Calculated properties

SrCaMgP2, (110)-oriented slab, about 8 Å thick (on the ordered crystal's own axes) by HISS => electron affinity χ 1.86 eV
tetragonal Ag2HgGeSe4(100) slab in I-42m, #121, 11.8 Å film by r²SCAN+D3(BJ) => electron affinity χ 5.08 eV
Li2TaO3 in C2/m, (010) surface, 4.4 Å film by HSE06 => electron affinity χ 2.32 eV
orthorhombic RbH2OF(010) slab in Pnma, #62, 4.1 Å film by PBEsol (remark: doubtful: the cells may differ in a second way, such as a distortion that only some of them made, so their differences needn't come from the stated change) => electron affinity χ 1.03 eV
monoclinic AgInSeTe(010) slab in Cc, #9, 8.8 Å film by WC => electron affinity χ 4.17 eV
monoclinic AgCdAlTe3(010) slab in Cm, #8, 8.9 Å film by HISS+SOC => electron affinity χ 3.43 eV
rhombohedral CdInPSe(11-20) slab in R3m, #160, 10.5 Å film by vdW-DF => electron affinity χ 4.23 eV
rhombohedral FrRuF6(11-20) slab in R-3m, #166, 8.1 Å film by HISS => electron affinity χ 5.68 eV
monoclinic SnBiSe3(010) slab in P21/m, #11, 8.1 Å film by r²SCAN => electron affinity χ 4.08 eV
trigonal Na2H6PtO6 in P-3, #147, freestanding sheet, 1 layer by rVV10 => electron affinity χ 2.21 eV
monoclinic ordered Mg0.5Hg0.5O(001) slab in C2/c, #15, 10.7 Å film by r²SCAN-L => electron affinity χ 3.36 eV
monoclinic ordered In0.2Ga0.4Al0.4P(010) slab in Cm, #8, 7.8 Å film by r²SCAN => electron affinity χ 4.08 eV
trigonal Sr3Bi2 (tristrontium dibismuthide) in P-3m1, #164, (11-20) surface plane, 11.2 Å film by HSEsol => electron affinity χ 2.93 eV
orthorhombic Cs2LiSb(010) slab in Cmcm, #63, 13.1 Å film by HISS => electron affinity χ 2.26 eV
monoclinic ordered Mg0.25Cd0.75Te(010) slab in Cm, #8, 4.6 Å film by PBEsol => electron affinity χ 3.25 eV
Cd3HgO4 in Pmn21, (110) surface, 9.6 Å film by PBEsol => electron affinity χ 5.47 eV
SnGe4 in I41/a, (100) surface, 9.2 Å film, hydrogen-capped by r²SCAN => electron affinity χ 3.22 eV
tetragonal MgAg2GeS4(100) slab in I-4, #82, 11.3 Å film by PBEsol => electron affinity χ 4.87 eV
tetragonal Rb2NiCl5(100) slab in I4mm, #107, 7.0 Å film by r²SCAN => electron affinity χ 5.87 eV
tetragonal Cs5HBr4(110) slab in I4/mmm, #139, 10.7 Å film by HSE06 => electron affinity χ 0.90 eV
YInI6, freestanding sheet by mTASK => electron affinity χ 4.09 eV
rhombohedral K4ZnSb2(10-10) slab in R-3m, #166, 8.6 Å film by r²SCAN => electron affinity χ 1.61 eV
monoclinic BaN3Cl(010) slab in P21/m, #11, 4.4 Å film by BEEF-vdW => electron affinity χ 2.38 eV
ordered PtS1.5Se0.5, freestanding sheet by PBEsol (remark: doubtful) => electron affinity χ 4.74 eV
orthorhombic SrAu2SiSe4(100) slab in I222, #23, 9.8 Å film by PBEsol => electron affinity χ 3.64 eV
CdI2-type cobalt dibromide, freestanding sheet, 1 layer by rVV10 => electron affinity χ 5.77 eV
monoclinic Y4CuIn(010) slab in P21/m, #11, 3.5 Å film by HSE06 => electron affinity χ 2.72 eV
tetragonal Rb2CdF4(001) slab in I4/mmm, #139, 13.8 Å film by LDA+SOC => electron affinity χ 2.30 eV
orthorhombic CdSnHg2Se4(110) slab in Pmn21, #31, 11.4 Å film by N12 => electron affinity χ 3.57 eV
rhombohedral KBiSeTe(11-20) slab in R3m, #160, 4.4 Å film by r²SCAN => electron affinity χ 2.56 eV
monoclinic ordered Hf0.5Zr0.5STe in P2/m, #10, freestanding sheet, 1 layer by HISS+SOC => electron affinity χ 5.00 eV
monoclinic ordered WS1.5Se0.5 in P21/m, #11, freestanding sheet, 2 layers by vdW-DF-cx => electron affinity χ 3.73 eV